DFT results

crystal; symmetry; method; remark; result
YPO2S; P3m1, no. 156; PBEsol; -; hole mass (harmonic mean over directions) 0.897 m_e
Cd2Mg5Se7; R3m, no. 160; mTASK; -; hole mass (harmonic mean over directions) 0.591 m_e
HfSn2GeO8; Cmm2, no. 35; LMBJ; -; hole mass (harmonic mean over directions) 1.984 m_e
MgSc2O4; Cmcm; AM05; -; hole mass (harmonic mean over directions) 1.053 m_e
CsRb2InCl4; P2/m, no. 10; vdW-DF-cx; doubtful; hole mass (harmonic mean over directions) 2.202 m_e
HgGaAlSeTe3; P1; LAK; -; hole mass (harmonic mean over directions) 0.319 m_e
RbCuS; Cmcm, no. 63; LDA+U; -; hole mass (harmonic mean over directions) 1.324 m_e
MgLi2SnSe4; I-4, no. 82; HSE06; -; hole mass (harmonic mean over directions) 0.600 m_e
Cd2P2O7; C2/m, no. 12; PBEsol; -; "hole mass (harmonic mean over directions) 1.424 m_e; shear modulus (Hill average) 41.54 GPa; Young's modulus (Hill average) 111.3 GPa; Poisson's ratio (Hill average) 0.340; longitudinal speed of sound in a polycrystal 5.957 km/s"
BaCa2Sb2; P-3m1, no. 164; GLLB-SC; -; hole mass (harmonic mean over directions) 0.570 m_e
Sr3Se2Te; P-3m1, no. 164; LDA; -; "hole mass (harmonic mean over directions) 0.401 m_e; shear modulus (Hill average) 28.58 GPa; Young's modulus (Hill average) 71.02 GPa; elastic constant C11 81.62 GPa; elastic constant C12 23.36 GPa"
Mg4SnS4Te; R3m, no. 160; AM05; -; hole mass (harmonic mean over directions) 0.404 m_e
PSCl; P3m1, no. 156; r²SCAN+D3(BJ); -; hole mass (harmonic mean over directions) 0.786 m_e
Sr2SiO4; Fddd, no. 70; r²SCAN+D4; doubtful; hole mass (harmonic mean over directions) 2.180 m_e
AgAcPb2Se4; I4/mmm, no. 139; r2SCAN; -; hole mass (harmonic mean over directions) 0.147 m_e
NiC2N2SeS; Cm, no. 8; r²SCAN+rVV10; -; "hole mass (harmonic mean over directions) 0.715 m_e; highest zone-centre vibration of the computed cell 2196 cm⁻¹; largest spin moment on one atom 1.465 μB; energy of mixing from NiC2N2S2 and NiC2N2Se2 in the C2/m structure 2.634 meV/atom"